Simulation summary

formula & symmetry & system & theory & result \\
\hline
monoclinic aluminium thiophosphate (AlPS$_{4}$) & C2/m & - & rVV10 & calculated direct band gap 1.908 eV \\
(110) tetragonal IrCuO$_{4}$ surface & I4$_{1}$md & thickness t = 6.6 Å & HISS & ionization energy 7.7 eV \\